* methylated amorphous SiO2 (a model of SiOCH), with 2.8 Si-CH3 and 1.4 OH per nm², reaction O-H* + Mo(PhEt)2 → O-Mo(PhEt)(PhEt·H)* (Mo(PhEt)2 = bis(ethylbenzene)molybdenum), 1.45 nm² cell, gas at 10 Pa: transition-state theory on HSE06-D3(BJ)//r2SCAN+rVV10 (remark: r2SCAN+rVV10 missed its lab check on sticking probabilities; a lower path may exist; one patch of a glass that a learned potential made; the saddle may be that of another motion; the slab may have a lower form) Arrhenius activation energy referenced to the adsorbed state at 250 °C 1.54 eV, log k (base 10, k in s⁻¹) for the surface reaction from the adsorbed state at 250 °C -1.9, common logarithm of the rate coefficient for the reverse process (per second) at 250 °C 4.0, lg(r_f / s⁻¹) per site, reverse reaction excluded, T = 250 °C -7.8
* the gas-phase reaction GaBr3(NCMe) → GaBr3 + MeCN, NCMe: acetonitrile: CCSD(T)//PBE0-D3(BJ) BDE at 298 K 78.4 kJ mol⁻¹
* Si2N2O on (001) silicon, mean line of the regular N atoms inside the amorphous Si2N2O in a stack: PBEsol ΔSCF on HSE06 geometries (remark: one small model of the interface) N 1s core-level binding energy referenced to the Si VBM, calibrated against one measured line 397.77 eV
* bixbyite In2O3, nitrogen-for-oxygen substitution, charge 0, C1 symmetry, local vibrational mode: the only one, mainly a stretch of In-N: r²SCAN (remark: may lie within the host's longitudinal optical band) fraction of the mode's kinetic energy localized on the defect's N atom 0.63, kinetic energy distribution (KED) fraction for one oxygen atom in the vicinity of the defect 0.11, normalized kinetic energy distribution (KED) weight in the mode for a neighboring In atom 2.13 Å away from the defect's N 0.02, angle between ⟨111⟩ and the displacement of the defect N atom 23 deg